Simulation summary

With DFT-r2SCAN, we obtain for manganese replacing gallium next to boron replacing gallium in wurtzite gallium nitride (charge 0, C1 symmetry, local vibrational mode: the 2nd highest of 9) (remark: may lie within the host's longitudinal optical band) a mode kinetic energy fraction on the defect B of 0.36, a squared amplitude of the normalised mass-weighted eigenvector on one N atom at a distance of 1.68 Å from the defect B of 0.16, a squared amplitude of the normalised mass-weighted eigenvector on one N atom at a distance of 1.66 Å from the defect B of 0.08, a squared amplitude of the normalised mass-weighted eigenvector on one N atom at a distance of 1.62 Å from the defect B of 0.08 and a tilt of the defect B atom's oscillation direction away from the c-axis of 77 deg.